IrMnGd2B4 [P2_1/m, no. 11] by r²SCAN+rVV10 -> highest magnetic moment on any atom 7.06 μB, spontaneous magnetization 1.37 T, abs(P(E_F)) 74 %, E(lowest non-FM order) − E(FM) -74 meV per magnetic atom
RuMg [P4/mmm, no. 123] by r2SCAN meta-GGA -> average volume per atom 16 A^3/atom
α-Mg3N2 by r2SCAN meta-GGA -> density 2.74 g/cm3, E_hull (compound itself excluded from the hull) -366 meV atom⁻¹, cohesive energy 3.86 eV atom⁻¹; vs experiment: density = 2.7 g/cm³, cohesive energy = 442.96 kcal/mol (enthalpy of atomisation at 298.15 K)
DyKF4 [P4/mmm, no. 123] by r2SCAN meta-GGA -> average volume per atom 15 A^3/atom
Ta13HfC7 [P3, no. 143] by r2SCAN meta-GGA -> density 14.82 g/cm3, E_hull (compound itself excluded from the hull) 6 meV atom⁻¹, cohesive energy 8.47 eV atom⁻¹, density of states at the Fermi energy 0.14 per eV per atom
ZnF2 [Pa-3], temperature: 300 by Boltzmann equation in PET-MAD, on a structure that the potential relaxed and DFT didn't -> proportion of lattice thermal conductivity due to interband phonon tunnelling at room temperature (Boltzmann transport, machine-learned interatomic potential) 13.52 %, four-phonon scattering fraction for heat-carrying phonons at room temperature (BTE, MLIP) 7.0 %, mean free path above which phonons carry half of the heat at room temperature (Boltzmann transport, machine-learned potential) 8.4 nm, κ_L along a at room temperature (MLIP, BTE) 4.65 W m⁻¹ K⁻¹, bb component of the lattice thermal conductivity tensor at room temperature (BTE with MLIP force constants) 4.65 W m⁻¹ K⁻¹, c-axis κ_lat at room temperature from Boltzmann transport with a machine-learned force field 4.65 W m⁻¹ K⁻¹
BaSbO3 [I4/m], (121) surface by r2SCAN meta-GGA (remark: perhaps lowered by a distortion) -> surface energy per unit area 0.3 J/m^2
AlGaOs [P3_112, no. 151] by HSEsol -> calculated bandgap energy 0.8 eV
CrFeF6 [P312, no. 149], temperature: 300 by Boltzmann equation in PET-OMat, on a structure that the potential relaxed and DFT didn't -> MLIP-BTE ⟨κ_lat⟩ at room temperature 11.65 W m⁻¹ K⁻¹, largest principal value of the lattice thermal conductivity tensor at room temperature (machine learning interatomic potential, phonon BTE) 16.02 W m⁻¹ K⁻¹, MLIP-BTE phonon thermal conductivity at room temperature, minimised over all directions 9.46 W m⁻¹ K⁻¹, max-to-min anisotropy ratio of the phonon thermal conductivity at room temperature from BTE calculations with a machine-learned force field 1.69, mean phonon thermal conductivity κ_ph at room temperature for isotopically pure material (Boltzmann transport, machine-learned force field) 11.67 W m⁻¹ K⁻¹, average phonon linewidth-to-frequency ratio at room temperature from the Boltzmann transport equation with a machine-learned interatomic potential 1.53 %
Al2SiO5 [R32, no. 155] by r2SCAN meta-GGA -> shear modulus 98 GPa, Young's modulus of elasticity 251 GPa; vs experiment: Al2SiO5 (sillimanite, Pnma): shear modulus = 92.86 GPa (single crystal, isotropic average), Young's modulus = 235.9 GPa
HfVO3 [R3c] by r²SCAN+U -> highest magnetic moment on any atom 2.16 μB, spontaneous magnetization 0.00 T, E(lowest non-FM order) − E(FM) -37 meV per magnetic atom
PtSnS [R3] by r2SCAN meta-GGA -> density 9.78 g/cm3, cohesive energy 4.59 eV atom⁻¹; vs experiment: PtSnS (orthorhombic): density = 10.06 g/cm³ (X-ray density)
Ba3Cs2O [Pmmn, no. 59] by r2SCAN meta-GGA -> ΔH_f -0.8 eV atom⁻¹
AlIn2O2 [P-3m1, no. 164] by r2SCAN meta-GGA -> width of the spectral range with hyperbolic behavior 2.07 eV, CIE 1976 a,b chroma 1, CIELAB L* 86, a* (CIE 1976 L*a*b*) -1, CIELAB yellow-blue coordinate b* 0.0, lowest of the three principal plasma energies 2.53 eV
PdTl4I6 [P4/mnc, no. 128] by HSE06, on the structure from r²SCAN+rVV10 -> ε_∞ (HSE06) 6.32
InCu3 [Pmmn, no. 59] by r²SCAN+rVV10 -> a-axis plasma frequency 8.72 eV, plasma frequency along the b axis 7.71 eV, intraband plasma frequency for c-axis polarisation 8.16 eV, max. eigenvalue of the ω_p tensor 8.72 eV
Ni2Fe [P4/mmm, no. 123], (001) facet by r2SCAN meta-GGA -> surface energy per unit area 2.5 J/m^2
RbK4Li2Te2 [Pnma], compare: mixture by RPBE -> V_RPBE 48.59 A^3/atom, formation energy computed using the RPBE functional -0.675 eV atom⁻¹
Zr2HfThTeS11 [Pm, no. 6] by r²SCAN+rVV10 -> net magnetization 0.0 μB per atom
NOB2F7 [P1, no. 1], (011) facet by r²SCAN+rVV10 (remark: perhaps lowered by a distortion) -> surface energy per unit area 0.2 J/m^2
(NO)(PF6) [P1], (110) surface by r²SCAN+rVV10 -> surface energy per unit area 0.2 J/m^2
Fe4ScY [F-43m, no. 216] by r2SCAN meta-GGA -> density 6.33 g/cm3, E_hull (compound itself excluded from the hull) 44 meV atom⁻¹, cohesive energy 4.51 eV atom⁻¹, density of states at the Fermi energy 1.05 per eV per atom
Zr3Nd2O9 [P-1, no. 2] by r2SCAN meta-GGA (remark: 4f levels left out) -> calculated bandgap energy 4.4 eV
Ni4NdCsGe4 [P4/mmm, no. 123] by r2SCAN meta-GGA (remark: 4f moments left out) -> net magnetization 0.0 μB per atom